{"formula": "AlN (wurtzite), Y content 25% of all cation sites, Y in alternate (0001) layers only", "case": "Al36Y12N48 cell at zero stress, most favorable ferroelectric switching path found without constraints in 48 formula units", "xc": "PBEsol", "remark": "not checked against measurements", "barrier height for polarization switching [meV per formula unit]": 60.6}